Simulation summary

Calculations on Au6MnTa (space group C2/m, no. 12) with r²SCAN yield an average distance from the Ta site to its 12 nearest neighbors of 2.887 Å.